DFT results

| crystal | space group | system | method | remark | result |
|---|---|---|---|---|---|
| AgCuIn2TeS3 | Cm | - | r2SCAN | - | average bond length from S to its 4 closest atoms 2.473 angstrom; average bond length from Te to its 4 closest atoms 2.731 angstrom |
| orthorhombic WMo | Amm2, orthorhombic | - | r²SCAN+SOC | - | volume 16 A^3/atom |
| L21 Co₂FeAl | - | Mn dopant on a Co site, 1 in 16 | HSE06 | - | ΔE_sub 0.9 eV |
| SiO2 | P6322 | Re substituting for Si, 25% Re | PBEsol | doubtful: differences from other cells or methods may come from unequal k-meshes, smearings or other settings | largest local magnetic moment (spin contribution) 0.479 μ_B |
| rhombohedral GeCr₂VSe₆ | R3, rhombohedral | - | r2SCAN | - | total magnetic moment per atom 0.7 Bohr magnetons per atom |
| rhombohedral Mg₃Au₂Ag₂ | R3̄m, rhombohedral | - | LDA | - | density of electronic states g(E) within roughly 0.2 eV on either side of the Fermi level 0.289 states/eV per atom |
| Sc5Ge3 | P63/mcm | W substituting for Sc (8-fold site), 1 in 20 | SOGGA11 | - | density of electronic states g(E) within roughly 0.4 eV on either side of the Fermi level 0.683 states/eV per atom |
| WC-type zirconium monotelluride | - | Na dopant on a Zr site, 4.17% Na | r²SCAN+D3(BJ) | - | density of electronic states g(E) within roughly 0.4 eV on either side of the Fermi level 0.329 states/eV per atom |
| monoclinic Cu₂ZnIn₂Se₄S | Cm, monoclinic | - | r²SCAN0 | - | calculated band gap 1.6 eV |
| trigonal MgZnMo₂N₄ | P3̄m1, trigonal | O dopant on a N site (next to 3 Mg and 3 Mo), 1 in 16 | optB88-vdW | doubtful: it includes the strain energy of another functional's geometry | ΔE_sub -1.3 eV |
| tetragonal CaZrIr₂Al (100) | I4̄m2, tetragonal | 4.2 Å film | r²SCAN+SOC | - | calculated band gap 0.0 eV |
| monoclinic AgSnGeSe₄ | C2, monoclinic | - | HSE12 | - | volume 30 A^3/atom |